First-principles data

Within PBEsol, HgAgNaGeSSe3 (P1) (remark: doubtful: the cell and its end members may not have kept one structure) is found to have an energy of mixing ΔE_mix (reference states: Ag2HgGeSSe3 and Na2HgGeSSe3, both in space group Cm) of 12.63 meV atom⁻¹.